DFT results

Crystal & Symmetry & System & Method & Remark & Defect formation enthalpy ΔHf [eV] \\
\hline
MgCdSSe & P3m1 & neutral Cd vacancy, 36-atom host supercell, chemical potentials taken from the elemental phases & DFT (LDA) & doubtful: it includes the strain energy of another functional's geometry & 3.64 \\